Simulation summary

Task: estimate the r²SCAN-D4/SMD//B3LYP-D4 result for the aqueous cleavage of the In-O bond of In(OH)2(H2O)-OIn(OH)2(H2O) (a cluster model of In2O3) by water (3 further explicit waters, in pure water, hydrolysis) (remark: this method missed its lab check; the change with temperature is unreliable; the metal has fewer neighbors than in many solids, so may react far more easily than its film; the metal may hold too few waters; ωB97M-V's barriers on metals are below measured ones; forms with a further bridge, which can be much lower, were left out).
Answer: log10(k_Eyring/s⁻¹) per bond at 80 °C in pure water 7.1 and log10(k_Eyring/s⁻¹) per bond at 160 °C in pure water 8.1